formula & symmetry & theory & E$_{form}$ [eV/atom] \\
\hline
ErBiV2W2O12 & P21 & r2SCAN+U & -2.50 \\
NH$_8$In$_8$PI$_{10}$ & Pm, monoclinic & r2SCAN+rVV10 & -0.41 \\
Zr$_2$Be$_2$Ba$_4$NaB$_6$O$_{18}$ICl$_2$ & P4$_2$nm, tetragonal & DFT-r2SCAN & -2.92 \\
Ta2O3F3 & I213 & DFT-PBEsol & -3.01 \\